{"compound": "surface reaction N2H4(ads) → 2 NH2(ads) on Ir(111) with PF3 preadsorbed at a coverage of 2.9 nm⁻²", "system": "1.03 nm² surface supercell", "method": "RPBE//rev-vdW-DF2", "remark": "the barrier may be too low, as DFT didn't follow the whole path", "activation energy from the adsorbed reactant [eV]": 0.32, "reverse reaction barrier with respect to separately adsorbed products [eV]": 1.23, "transition-state energy relative to that on the clean surface, both referenced to the gas phase [eV]": 0.10}
{"compound": "reaction chd* → cyclo[CH2CHCHCHCHCH]* + H* on Ru(0001) precovered with 0.6 cymene per nm²", "system": "1.59 nm² cell, chd: 1,3-cyclohexadiene, cymene: p-cymene", "method": "optB88-vdW//rev-vdW-DF2", "remark": "the same calculation in rev-vdW-DF2 missed its lab check on clean surfaces' barriers", "activation energy from the adsorbed reactant [eV]": 0.05}